Computed values

Crystal & System & Method & Remark & Result \\
\hline
Nb(CH3O)5 adsorbate on NbSi2(10-12), Si-terminated & - & rev-vdW-DF2 & - & shortest bond from adsorbate Nb to surface Si 2.75 Å; shortest bond from adsorbate Nb to surface Nb 3.09 Å; shortest bond from adsorbate O to surface Si 1.74 Å; shortest bond from adsorbate O to surface Nb 2.19 Å; longest Nb-O bond length within the adsorbate 2.42 Å; longest C-O bond length within the adsorbate 1.46 Å \\
InGaZnO4 in the amorphous state & Ga atom (bonded to 4 O; 2.98 Å from the defect) at an O vacancy (charge +2; the missing O was bonded to 3 In and 1 Zn; nearest metals In at 2.1 Å, Zn at 2.2 Å, In at 2.4 Å, In at 2.9 Å and Ga at 3.0 Å) & LAK on r2SCAN geometries & such values missed their lab check; a learned potential made the glass & quadrupole coupling C_Q of ⁷¹Ga -14.3 MHz \\
silanol-terminated SiO2(101) in the α-cristobalite structure, α_OH = 4.9 OH/nm² (single silanols only) & reaction O-AlCl2* + H2O + H2O → O-AlCl(OH)* + HCl + H2O (co-reactant's ligand exchange; following O-H* + AlCl3 → O-AlCl2* + HCl; the grafted Al is bonded to one O and one OH of the surface), 1.63 nm² supercell & ωB97M-V//r2SCAN+rVV10 with a CCSD(T) cluster correction & r2SCAN+rVV10 missed its lab check on barriers; a lower path may exist; the saddle covers only part of the step & activation barrier (from the adsorbed state) 1.50 eV; transition-state energy (relative to the separated reactants) 0.02 eV; reverse barrier (from the adsorbed products) 0.54 eV; overall barrier (largest rise from any state to a later one, desorption included) 1.59 eV \\
reaction CoCp2* → Co(Cp)* + (Cp)* on Co(0001) & - & optB88-vdW//rev-vdW-DF2 & the same calculation in rev-vdW-DF2 missed its lab check; it probably has a faster way to split; the saddle is mainly another motion than the bond's breaking & activation barrier from the adsorbed reactant 1.12 eV; energy of the transition state relative to the gas-phase reactant -0.31 eV \\
gas-phase reaction [ZnCl2]2 → 2 ZnCl2 & - & ωB97M-V//PBE0-D3(BJ) & not checked against measurements & dissociation enthalpy at 298 K 84.8 kJ/mol; Gibbs energy of reaction at 298 K and 1 bar 45 kJ/mol; Gibbs energy of reaction at 500 K and 1 bar 17 kJ/mol; Gibbs energy of reaction at 700 K and 1 bar -12 kJ/mol \\
Ag(111) + 20.8 Cl/nm² (adsorbed on the bare surface) & reaction Cl(g) → Cl(surface), 0.86 nm² supercell & rev-vdW-DF2//r2SCAN+rVV10 & r2SCAN+rVV10 missed its lab check; a rebuilt layer, which a real surface needn't reach & mean reaction energy (from zero up to this coverage) -2.54 eV \\
wurtzite-type AlN with gallium substituted on 8.33% and gadolinium on 8.33% of the cation sites & stress-free, Al40Ga4Gd4N48 SQS supercell, one configuration & r2SCAN+rVV10 & - & effective coordination number of N 3.8; mean bond length of N 1.911 Å \\
amorphous In-Ga oxide (In:Ga = 3:1) & O atom (bonded to 1 In and 2 Ga; 3.07 Å from the defect) at interstitial H (charge -1; as a hydroxyl; nearest metals In at 2.6 Å, Ga at 2.6 Å, In at 2.8 Å, In at 2.8 Å and In at 3.1 Å) & LAK on r2SCAN geometries & such values missed their lab check; a learned potential made the glass; it may ionize in a larger cell; metals trap two of the electrons, and in HSE06 such forms are almost never as stable as charge +1; includes a lasting rearrangement of the glass & quadrupole coupling C_Q of ¹⁷O 4.70 MHz \\
a-Al2O3 slab with 7.2 surface OH per nm² & reaction [C5H9O2]* + MoCl5 → Cl* + [C5H9O2]MoCl4 at a full inhibitor layer of pivalic acid (bound by tBuCOOH + OH* → C5H9O2* + H2O; 3.6 per nm²), less one molecule per cell,, 1.11 nm² slab cell, gas phase at 10 Pa & transition-state theory on HSE06-D3(BJ)//r2SCAN+rVV10 & not checked against measurements; from a constrained structure, not a true saddle; one patch of a glass that a learned potential made; the slab has a lower form; with estimated vibrations & log10 of the rate constant of the reaction from the adsorbed state in s⁻¹ (400 °C) -0.1 \\
aqueous conversion of [CuI(H2O)3] (distorted tetrahedral, singlet) to [CuI(H2O)2] (trigonal planar, singlet) & H₂O(l) used to balance the equation & ωB97M-V/SMD//B3LYP-D4 with no outer waters & not checked against measurements & standard Gibbs energy change at 25 °C -7.5 kJ/mol \\
heavily indium-doped SiGe (F-43m, 1.5×10²¹ dopant atoms/cm³ on 6.25% of the silicon sites) & non-SOC calculation, ordered alloy host at its undoped r2SCAN lattice constants, periodic neutral impurity array & r²SCAN & not checked against measurements & number of free holes per dopant 1 \\
gas-phase reaction Al(hfac)3 → Al(hfac)2 + hfac & hfac: hexafluoroacetylacetonato & a collision-limit estimate on PBE0-D3(BJ) & not checked against measurements & log10 of an upper bound on the high-pressure rate constant in s⁻¹ (200 °C) -22.8; log10 of an upper bound on the high-pressure rate constant in s⁻¹ (300 °C) -15.0; log10 of an upper bound on the high-pressure rate constant in s⁻¹ (400 °C) -9.5 \\
α-gallium nitride & interstitial H atom (H_i) & r²SCAN & - & Bader charge of the H atom (defect charge +1) 0.25 e; Bader charge of the H atom (defect charge -1) -0.59 e \\
a free-standing (010) film of 2 cation layers cut from polar orthorhombic (Pca21) ZrO2 & polar axis c, with 2 × (O replaced by 2 F) on each face per 27 Å² cell & r2SCAN on r2SCAN+rVV10 geometries & not checked against measurements; the film left that phase as it relaxed, and what it became depends on the search & excess energy per surface area (mean of both faces, relative to the crystal and free HF and H2O at 0 K) -1.566 J/m²; energy relative to the bulk monoclinic (P21/c) phase and free HF and H2O at 0 K -1260.7 meV per cation; magnitude of the difference between its faces' vacuum levels 0.00 eV \\
isolated Ru adatom on Mo(110) whose top layer contains Pb at a fraction of 1/4 & - & PBEsol & not checked against measurements; the adatom is metastable, as it's lower once it enters or rearranges the surface; the added element's arrangement is assumed & hopping diffusion barrier in the easiest direction 1.339 eV; barrier for exchange with a surface atom 0.582 eV \\
the gas-phase dissociative ionization e⁻ + BBr2(SH) → BBr(SH) + Br⁺ + 2 e⁻ & - & ωB97M-V//ωB97X-D3(BJ) & not checked against measurements & thermochemical threshold energy at 0 K 15.94 eV \\